Simulation summary

Q: What does PBEsol give for the (10-10) surface of Mg7In2 (P-31m) (9.5 Å film)?
A: The density of states within about 0.2 eV of the Fermi level is 0.528 states/eV per atom.